Calculations on monoclinic Na$_{2}$ScBiSe$_{2}$S$_{2}$ (P2/m, no. 10) ((001) in-plane biaxial strain of +0.5%) with LAK (remark: doubtful) yield an electron band mass of 0.85 m_e. With DFT (r2SCAN), we obtain for orthorhombic GeSi$_{5}$ (C222, no. 21) ((001) in-plane biaxial strain of +1.5%) an electron band mass of 0.27 m_e. With DFT-PBEsol, we obtain for Cu2CoAlO4 (P-3m1) an electron band mass of 1.26 m_e. With PBEsol+D3(BJ), we obtain for triclinic C$_{4}$H$_{5}$BrClN$_{3}$ (P$\bar{1}$, no. 2) (remark: doubtful) an electron band mass of 5.39 m_e.